r2SCAN+rVV10 predicts that Hg2CdTe3 in Cc has a Hg 5d orbital occupancy per atom of 10, a DOS-weighted average of E − E<sub>VBM</sub> over occupied Hg 5d states of -6.92 eV, a Cd 4d orbital occupancy per atom of 10, a DOS-weighted average of E − E<sub>VBM</sub> over occupied Cd 4d states of -8.59 eV, a Te 5s orbital occupancy per atom of 1.9 and a DOS-weighted average of E − E<sub>VBM</sub> over occupied Te 5s states of -11.19 eV. r2SCAN gives YbTe3O8 in P-1 an Yb 5d orbital occupancy per atom of 0.9, an occupied Yb 5d band center relative to the Fermi level of -5.55 eV, an Yb 4f orbital occupancy per atom of 13.4, an occupied Yb 4f band center relative to the Fermi level of -1.21 eV, a Te 5s orbital occupancy per atom of 1.3 and an occupied Te 5s band center relative to the Fermi level of -10.84 eV.